Compound & Space group & System & Method & Result \\
\hline
Pt$_2$ZrHfLa$_2$ & C2/c & neutral interstitial Ne, calculated in a cell of 24 atoms & MVS & density of states within about 0.4 eV of the Fermi level 0.807 states/eV per atom \\
Ag$_2$TeS$_2$Se & Cc & - & HSE & theoretical widest gap near the Fermi level 2.210 eV; theoretical gap between filled and empty levels 2.210 eV \\